tetragonal Y4ZnAl [No. 123] was studied in r2SCAN, where its net magnetization equals 0.00 Bohr magnetons per atom. Within r2SCAN+rVV10, C4H2N2NiO5S [P21] is found to have a net magnetization of 0.00 Bohr magnetons per atom. Fr2MoOCl5 [I4mm] was studied in r2SCAN+U+rVV10, where its net magnetization equals 0.00 Bohr magnetons per atom. GdTa3O9 [C2/m] was studied in r2SCAN, where its net magnetization equals 0.00 Bohr magnetons per atom. orthorhombic EuF3 [No. 62] was studied in r2SCAN, where its net magnetization equals 1.50 Bohr magnetons per atom. Within r2SCAN, MnAu5Ga [Cmcm] is found to have a net magnetization of 0.00 Bohr magnetons per atom. Within r2SCAN+U, tetragonal SrPu3V4O16 [No. 115] is found to have a net magnetization of 0.58 Bohr magnetons per atom. orthorhombic V2PdPt5 [No. 55] was studied in r2SCAN, where its net magnetization equals 0.34 Bohr magnetons per atom. Within r2SCAN, orthorhombic Ti6CuGa5 [No. 65] is found to have a net magnetization of 0.11 Bohr magnetons per atom. orthorhombic Y4GeSe2 [No. 63] was studied in r2SCAN+rVV10, where its net magnetization equals 0.00 Bohr magnetons per atom. Within r2SCAN, monoclinic Na4PuO4 [No. 12] is found to have a net magnetization of 0.00 Bohr magnetons per atom. Within r2SCAN, monoclinic Y8C3Te2 [No. 12] is found to have a net magnetization of 0.21 Bohr magnetons per atom. triclinic CaPdVO5 [No. 2] was studied in r2SCAN, where its net magnetization equals 0.00 Bohr magnetons per atom. Within r2SCAN+rVV10, Mn2PdTe6 [P-31m] is found to have a net magnetization of 0.72 Bohr magnetons per atom. Within r2SCAN+U+rVV10, triclinic CsRb2WCl8 [No. 2] is found to have a net magnetization of 0.00 Bohr magnetons per atom. tetragonal LaMnFeP2 [No. 119] was studied in r2SCAN, where its net magnetization equals 0.00 Bohr magnetons per atom.